barium calcium magnesium phosphide BaCaMgP2 in P3m1 by TASK → calculated excess of the least direct gap over the band gap in TASK 0.12 eV
BeGeN2 in Pna21 by TASK → calculated excess of the least direct gap over the band gap in TASK 0.00 eV
LiCd2InSe4 in Cm by TASK → calculated excess of the least direct gap over the band gap in TASK 0.00 eV
magnesium zinc selenide Mg4ZnSe5 in R3m by TASK → calculated excess of the least direct gap over the band gap in TASK 0.00 eV
rubidium cadmium oxide Rb2Cd3O4 in Cm by TASK → calculated excess of the least direct gap over the band gap in TASK 0.00 eV
SrCaMgP2 in Cmc21 by TASK → calculated excess of the least direct gap over the band gap in TASK 0.22 eV
potassium tin arsenide KSnAs in P63mc by TASK → calculated excess of the least direct gap over the band gap in TASK 0.00 eV
Nd3Ga5SiO14 in P3 by TASK (remark: 4f levels left out) → calculated excess of the least direct gap over the band gap in TASK 0.00 eV
rubidium cadmium tin oxide Rb2CdSnO4 in I-4 by TASK → calculated excess of the least direct gap over the band gap in TASK 0.00 eV
MgGa2SnN4 in I-42m by TASK → calculated excess of the least direct gap over the band gap in TASK 0.00 eV
CuAlSiO4 in R3c by TASK → calculated excess of the least direct gap over the band gap in TASK 0.00 eV
Mg2Zn3SeS4 in Cm by TASK → calculated excess of the least direct gap over the band gap in TASK 0.00 eV
Nb2O2(S2O5)(SO3)2 in Pc by TASK → calculated excess of the least direct gap over the band gap in TASK 0.01 eV
K3Nb3O6(BO3)2 in P31m by TASK → calculated excess of the least direct gap over the band gap in TASK 0.00 eV
Mg2SnSiN4 in I-42m by TASK → calculated excess of the least direct gap over the band gap in TASK 0.57 eV
ZnGa2SiAs4 in I-4 by TASK → calculated excess of the least direct gap over the band gap in TASK 0.07 eV
Cd2GeS4 in I-4 by TASK → calculated excess of the least direct gap over the band gap in TASK 0.03 eV
CdSc2S4 thiospinel by TASK → calculated excess of the least direct gap over the band gap in TASK 0.00 eV
Sr2HfS4 in Pbam by TASK → calculated excess of the least direct gap over the band gap in TASK 0.00 eV
chalcopyrite CdSnP2 in I-42d by TASK → calculated excess of the least direct gap over the band gap in TASK 0.00 eV
AgInSeS in Cc by TASK → calculated excess of the least direct gap over the band gap in TASK 0.00 eV
magnesium zinc phosphide MgZn2P2 in P-3m1 by TASK → calculated excess of the least direct gap over the band gap in TASK 0.59 eV
Ba2GeAs2 in P21/c by TASK → calculated excess of the least direct gap over the band gap in TASK 0.25 eV
CaTiGeO5 in C2/c by TASK → calculated excess of the least direct gap over the band gap in TASK 0.04 eV